First-principles data

1. TlHgRhI6 (space group No. 149): revPBE0 calculated VBM–CBM gap 2.52 eV